First-principles data

Q: What does ωB97M-V/SMD//B3LYP-D4 with no outer waters give for aqueous [Bi(C2H7NO)(OH)(H2O)3]²⁺ (pentagonal pyramidal, singlet, ligand bound by 1 alcohol OH and 1 amine N, protonated at coordinated alcohol O; ligand, in any protonation state: ethanolamine)?
A: The IAO net charge q(Bi) is 1.75 e, the intrinsic atomic orbital charge on the ethanolamine ligand is 0.41 e, the ⟨q_IAO⟩ of the H₂O ligands is 0.12 e, the net charge of the coordinated OH group in the intrinsic atomic orbital basis is -0.53 e and the IAO charge on the most positive H is 0.434 e.